With r²SCAN, we obtain for a monoclinic CuNiMoNb₅B₆(310) slab in Cm (NM calculation) a surface formation energy of 3.10 J/m2.